Simulation summary

At the HSE06+D3 level, Hf₂ZrSSe₅ (Cm) ((001)-plane biaxial strain: -2%) shows a lowest optical phonon frequency at Γ (imaginary shown as negative) of 58.55 cm^-1.
At the optB88-vdW level, YCoSi (P4/nmm) shows an E_form of -0.75 eV/atom.
At the mBEEF level, Lu3N2 (P-3m1) shows an average DOS within approximately ±0.2 eV of the Fermi level of 0.301 states/eV per atom.
At the HSE06 level, BaSiS₃ (C2/m) shows a calculated E_g (direct) of 4.146 eV.
According to PBEsol, YAg₂In₄ intermetallic (P4/mmm) has an E_form of -0.27 eV/atom.
At the r2SCAN level, V₅Mo₃ intermetallic (Pmm2) (constrained to the Ti₅Mo₃ lattice) shows a mean nearest-neighbour distance of 2.745 Å and an average distance from the V site to the atoms in its nearest-neighbour shell of 2.951 Å.
At the PBEsol level, Si₃Ge₂Sn (I-4m2) (-3.6% uniaxial strain parallel to [001]) shows an elastic strain energy of 8.067 meV atom⁻¹ and a stress along the uniaxial loading direction (positive for tension) of -2.876 GPa.
According to r2SCAN, ordered PbS₀.₄Se₀.₆ (R-3m) (remark: without LO-TO splitting) has a top zone-centre optical mode of 226 cm^-1.